* ordered In0.75Ga0.25Se in Pm, No. 6, ultrathin sheet, thickness of 2 layers: HSE03 (remark: doubtful) CBM depth below vacuum 4.40 eV
* ordered Zr0.5Ti0.5NCl in Pmm2, No. 25, ultrathin sheet, 1L nanosheet: PBE+D3(BJ) cleavage energy 0.26 J/m^2
* GeBi2Sb2Te7 in P3m1, No. 156, point defect Cl_Te (site 2 of 7), substituted fraction x = 1/21: LDA (remark: doubtful: it includes the strain energy of another functional's geometry) ΔE_sub -0.32 eV
* ordered Ge0.6Si0.4 in R-3m, No. 166, neutral point defect v_Ge (next to 4 Si), 30-atom cell, Ge-rich growth conditions: r²SCAN (remark: doubtful: it includes the strain energy of another functional's geometry) defect formation enthalpy ΔHf 3.98 eV
* Bi2InSbTe6, neutral point defect v_Te (next to 2 Bi and 1 In) in a sheet, 20 atoms per supercell: PBE (remark: doubtful) ionization energy 4.86 eV
* LiSbSn2O6 in R3: LDA+U direction-averaged hole mass mh (harmonic mean) 1.456 mₑ
* CoPtNi in Imm2, No. 44: EAM (force field) (remark: without LO-TO splitting) maximum zone-center phonon frequency (no LO-TO splitting) 259 cm^-1
* (11-20) CoPdNi surface in P3m1, No. 156, thickness t = 3.9 Å: vdW-DF2 work function Φ 4.55 eV
* (10-10) TaN surface in P-62m, No. 189, thickness t = 12.0 Å: AM05 DOS within ~0.2 eV of EF 0.342 states/eV per atom
* VAsBr in P3m1, No. 156, ultrathin sheet, thickness of 2 layers: PBE+D3(BJ) mean nearest-neighbour distance 2.517 Å, vertical distance between the top and bottom atoms 9.459 Å, mean interlayer distance 6.154 Å
* InSe in R3m, No. 160, ultrathin sheet, 1L nanosheet: SevenNet-l3i5+D3(BJ) (machine-learned potential) cleavage energy 0.27 J/m^2
* Mo in Im-3m, (111) surface, 5.4 Å film: SCAN DOS within ~0.2 eV of EF 1.097 states/eV per atom
* ordered W0.75Mo0.25Ge0.25Si1.75 in Amm2, No. 38, neutral point defect v_Si (next to 1 Mo, 5 Si and 4 W), 24 atoms per supercell: SCAN DOS within ~0.4 eV of EF 0.327 states/eV per atom
* (010) ordered Ge0.5Sn0.5O2 surface in Cmmm, No. 65, thickness t = 9.8 Å: PBE (remark: doubtful: it includes the strain energy of another functional's geometry) surface energy σ 1.03 J/m^2
* CaSi, slab cut parallel to the (001) plane, thickness ~10 Å, Ba replacing the outermost Ca atoms: r2SCAN+D4 work function Φ 2.12 eV
* LiGe2N3 in Cmc2_1, No. 36, neutral point defect v_Ge, 36-atom supercell, elemental reference states: SevenNet-l3i5 (machine-learned potential) defect formation enthalpy ΔHf 8.90 eV